La₄IrGe (space group C2/c, monoclinic) was studied in DFT-r2SCAN, where its volume equals 30 A^3/atom.

Within DFT-r2SCAN, SrCa₃Ru₄O₁₂ (space group Pm, monoclinic) is found to have an average partial charge on strontium by Bader partitioning of 1.61 e, an average partial charge on calcium by Bader partitioning of 1.61 e, an average partial charge on ruthenium by Bader partitioning of 1.83 e and an average partial charge on oxygen by Bader partitioning of -1.15 e.

Within DFT-r2SCAN, CaNiGe₂ (space group Immm, orthorhombic) is found to have a λ_dip (reflectance) of 460 nm and a reflectance at the local minimum of the reflection spectrum of 42 %.

Within DFT-r2SCAN, CsCuF4 (space group I4/mcm) is found to have an energy separation between the two highest valence bands of 0.00 eV.

Within DFT-r2SCAN, Ce₂InS₅ (space group Pbam, orthorhombic) is found to have an average volume of cerium atoms by Bader partitioning of 18.7 Å^3, an average volume of indium atoms by Bader partitioning of 14.9 Å^3 and an average volume of sulfur atoms by Bader partitioning of 24.5 Å^3.

Within r²SCAN+rVV10, RbAmGeS₄ (space group P2₁, monoclinic) is found to have a principal EFG component Vzz at the Rb site of 2.60 ×10²¹ V/m², an asymmetry parameter η of the Rb EFG tensor of 0.38, a magnitude of the Rb quadrupole coupling constant of 8.39 MHz, a max. NQR freq. (Rb) of 4.29 MHz, a principal EFG component Vzz at the Ge site of -2.58 ×10²¹ V/m² and an asymmetry parameter η of the Ge EFG tensor of 0.64.

Mn₆Ge₂B (space group P6̄2m, hexagonal) was studied in DFT-r2SCAN, where its d ln M/d ln V equals 0.67 and its modulus of hydrostatic compression equals 123 GPa.

Within r²SCAN+rVV10, SmHoBr3 (space group C2/m) is found to have an energy separation between the two highest valence bands of 0.14 eV.

NaLi₂LaBr₆ (space group R3, rhombohedral) was studied in r²SCAN+rVV10, where its average volume of sodium atoms by Bader partitioning equals 9.8 Å^3, its average volume of lithium atoms by Bader partitioning equals 4.0 Å^3, its average volume of lanthanum atoms by Bader partitioning equals 22.1 Å^3 and its average volume of bromine atoms by Bader partitioning equals 39.9 Å^3.

Mg₅Ni₃ (space group C2/c, monoclinic) was studied in DFT-r2SCAN, where its orbital-resolved DOS at EF for Ni 3d (eV⁻¹ per Ni atom) equals 0.42.

C₁₅H₁₃MnNO₅ (space group P1̄, triclinic) was studied in r²SCAN+rVV10, where its number of 2p electrons per carbon atom in filled states equals 2.5, its occupied C 2p band centre relative to the VBM equals -6.31 eV, its number of 2p electrons per oxygen atom in filled states equals 4.7 and its occupied O 2p band centre relative to the VBM equals -4.83 eV.

NdGdCu₂O₂S₂ (space group P4mm, tetragonal) was studied in r²SCAN shifted to the HSE06 gap, where its index of refraction at 589 nm for light polarized perpendicular to the c-axis equals 2.69 and its n (E ∥ c, λ = 589 nm) equals 2.55.